LDA gives the (010) face of monoclinic Al3Ni (C2/m, monoclinic) (8.3 Å thick layer) a density of states within about 0.2 eV of the Fermi energy of 0.373 states/eV per atom.
GGA-PBEsol gives orthorhombic Al3CuPtTi (Amm2, orthorhombic) an a of 3.896 Å, a lattice parameter b of 3.687 Å and a lattice parameter c of 11.99 Å.
r²SCAN gives the (010) face of orthorhombic Ta2O5 (Cmmm, orthorhombic) (6.6 Å thick layer) an ionization potential (IP) of 5.90 eV.
LDA predicts that As(Sn) (next to 4 Au and 2 Cu) in orthorhombic Sn3CuAu2 (Cmc21, orthorhombic) (16.7% As-doped) has a density of states within about 0.4 eV of the Fermi energy of 0.361 states/eV per atom.